First-principles data

formula; symmetry; system; theory; remark; average electron effective mass [m0]
TaLaN2O; Fmmm, No. 69; uniaxial [100] strain of -3%; DFT-r2SCAN; doubtful; 0.25
Bi2ThLi2; P-3m1, No. 164; -; TM; -; 0.34